DFT results

barium tungstate (C2/c, #15), Co_W, substituted fraction x = 1/4
functional: N12-SX
computed energy separation between the highest filled and lowest empty states: 1.822 eV
cell spin magnetic moment: 3 μ_B
max. atomic spin moment m_s: 1.371 μ_B

Al1 Ga1 In4 Sb6 (P3m1, #156), Sn_In (site 2 of 4), dopant: Sn, 6.25%
functional: r²SCAN
computed energy separation between the highest filled and lowest empty states: 0.000 eV

KNaCu2Te2 (P-3m1), Sb substituting for Te, 1 in 8
functional: r2SCAN+rVV10
computed energy separation between the highest filled and lowest empty states: 0.000 eV

ilmenite-type ZnGeO3 (R-3), Te substituting for Zn, 1 in 8
functional: GGA-PBEsol
computed energy separation between the highest filled and lowest empty states: 0.066 eV

B3 zinc oxide, Pt_Zn, substituted fraction x = 1/16
functional: AM05
remark: doubtful: the cell's symmetry or starting geometry may have kept it from a lower structure
computed energy separation between the highest filled and lowest empty states: 0.000 eV

Ge3 Si10 Sn3 (Cm, #8), As_Ge (site 1 of 3), substituted fraction x = 1/6
functional: LDA
computed energy separation between the highest filled and lowest empty states: 0.000 eV

Bi1 O1 S2 Sb1 (Cmme, #67), As_S (4-fold site), substituted fraction x = 1/12
functional: HSE06+D3(BJ)
computed energy separation between the highest filled and lowest empty states: 0.000 eV

Y3CuO6 (P-1)
functional: HSE12
computed energy separation between the highest filled and lowest empty states: 2.882 eV

ScAsSe (I4/mmm), neutral C interstitial, 30-atom cell
functional: r2SCAN+D3(BJ)
computed energy separation between the highest filled and lowest empty states: 0.000 eV

Al2 Ge1 O4 (Ama2, #40), neutral Va_Ge, 42-atom supercell
functional: DD-r2SCANH
computed energy separation between the highest filled and lowest empty states: 3.513 eV
cell spin magnetic moment: 0.000 μ_B
max. atomic spin moment m_s: 0.184 μ_B

Na2CdPbO4 (P2/m), Al substituting for Pb, 1 in 4
functional: HISS
computed energy separation between the highest filled and lowest empty states: 0.248 eV
cell spin magnetic moment: 1 μ_B
max. atomic spin moment m_s: 0.329 μ_B

N7 Nb3 Ta4 (P-6m2, #187), O_N (site 3 of 4), dopant: O, 14.3%
functional: N12
computed energy separation between the highest filled and lowest empty states: 0.000 eV

Ge1 Lu2 O7 Si1 (Cm, #8), neutral Cu_i, 33-atom supercell
functional: RS-DDH
computed energy separation between the highest filled and lowest empty states: 2.364 eV
cell spin magnetic moment: 1 μ_B
max. atomic spin moment m_s: 0.093 μ_B

Al5 As7 In3 P1 (Cm, #8), neutral Al_As (site 7 of 7), 48-atom supercell
functional: vdW-DF2
remark: doubtful: the moment doesn't fit the electron count, so bands are partly filled on this k-mesh
computed energy separation between the highest filled and lowest empty states: 0.000 eV

In4GaAs4Sb (Imm2), neutral As vacancy (site 2 of 4), 30-atom cell
functional: GGA-PBEsol
computed energy separation between the highest filled and lowest empty states: 0.000 eV

Ba1 Ir1 O6 Pt1 (P312, #149), neutral Va_O, 27-atom supercell
functional: r²SCAN
computed energy separation between the highest filled and lowest empty states: 0.131 eV

H6 Pt1 Rb2 (Fm-3m, #225), neutral Va_Rb, 36-atom supercell
functional: DD-RSH-CAM
computed energy separation between the highest filled and lowest empty states: 0.000 eV
cell spin magnetic moment: 1 μ_B
max. atomic spin moment m_s: 0.022 μ_B

Ge9 Si1 Sn2 (Cm, #8), Sb_Sn (next to 4 Ge), substituted fraction x = 1/4
functional: r2SCAN+rVV10
computed energy separation between the highest filled and lowest empty states: 0.000 eV

Ba2 F2 Ge1 Te2 (P-4m2, #115), neutral Va_Ba, 28-atom supercell
functional: HSE06
computed energy separation between the highest filled and lowest empty states: 0.197 eV

F2 Mn2 O1 Se2 Sr2 (I4/mmm, #139), Bi_Se, substituted fraction x = 1/8
functional: GGA-PBEsol
computed energy separation between the highest filled and lowest empty states: 0.000 eV
computed largest energy gap near the Fermi level: 0.437 eV

diamond-cubic Ge (Fd-3m), Rh substituting for Ge, 1 in 32
functional: GGA-PBEsol
computed energy separation between the highest filled and lowest empty states: 0.000 eV

Cs1 F4 H4 Mn1 O2 (C2/c, #15), neutral Va_H (site 2 of 2), 24-atom supercell
functional: HSE06
computed energy separation between the highest filled and lowest empty states: 3.352 eV
cell spin magnetic moment: 7 μ_B
max. atomic spin moment m_s: 3.761 μ_B

stannite Cu2ZnSiTe4 (I-42m, #121), Ge_Cu, substituted fraction x = 1/10
functional: BLYP
computed energy separation between the highest filled and lowest empty states: 0.000 eV

ZnTe2V2O10 (P-1), neutral O vacancy (site 1 of 5), 30-atom cell
functional: HSE06
computed energy separation between the highest filled and lowest empty states: 2.123 eV
cell spin magnetic moment: 2 μ_B

Ga1 In1 P1 Sb1 (I212121, #24), neutral Ga_Sb, 32-atom supercell
functional: rVV10
computed energy separation between the highest filled and lowest empty states: 0.000 eV

B1 F5 Ni1 (C2/c, #15), O_F (site 1 of 3), substituted fraction x = 1/20
functional: GGA-PBEsol
remark: not the ground state
computed energy separation between the highest filled and lowest empty states: 0.097 eV

InGa5P3Sb3 (P1), neutral Sb vacancy (site 3 of 3), 24-atom cell
functional: r²SCAN
computed energy separation between the highest filled and lowest empty states: 0.000 eV

Cr2 Pd1 Te6, neutral Va_Te in a sheet, 36-atom supercell
functional: optPBE-vdW
remark: doubtful: the moment doesn't fit the electron count, so bands are partly filled on this k-mesh
computed energy separation between the highest filled and lowest empty states: 0.000 eV

Ge1 Si2 Sn1 (P2/m, #10)
functional: WC
computed energy separation between the highest filled and lowest empty states: 0.000 eV

Ca2 Hg1 I4 (R-3m, #166), neutral Va_Ca, 28-atom supercell
functional: GW (G₀W₀@r2SCAN)
computed energy separation between the highest filled and lowest empty states: 2.957 eV

In1 Pd2 Sb1 Ti2 (Fdd2, #43), neutral Pd_i, 24-atom supercell
functional: r2SCAN+D3(BJ)-ATM
computed energy separation between the highest filled and lowest empty states: 0.185 eV

Ga8As7Sb (P3m1), neutral As interstitial, 48-atom cell
functional: r2SCAN+D3(BJ)-ATM
computed energy separation between the highest filled and lowest empty states: 0.000 eV